{"formula": "Li₃As", "sg": "Fm3̄m, no. 225", "case": "(110) surface plane, film thickness 10.8 Å", "xc": "PET-OMat-S (machine-learned potential)", "γ_surf [J/m^2]": 0.67}
{"formula": "TlInV2O6", "sg": "R3", "xc": "rSCAN", "remark": "doubtful: it includes the strain energy of another functional's geometry", "alloy formation enthalpy from the R3̄ parent compounds InVO₃ and TlVO₃ [meV per atom]": -16.77}
{"formula": "ε-TiO", "case": "Pb dopant on a Ti site (6-fold site), doped with 16.7% lead", "xc": "GGA-PBEsol", "electronic DOS in a window of about ±0.4 eV centered on the Fermi energy [states/eV per atom]": 0.368}
{"formula": "Sr₃Hg₂", "sg": "P4/mbm, no. 127", "case": "(100) surface plane, film thickness 9.1 Å", "xc": "MACE-MPA-0 (machine-learned potential)", "γ_surf [J/m^2]": 0.42}